TaNbC2 (P4/mmm), (110)-oriented surface, t_film = 8.9 Å by r2SCAN => WF 3.41 eV
NbMoSSe3 (P3m1) by PBE+D3(BJ) => ΔEf -0.84 eV/atom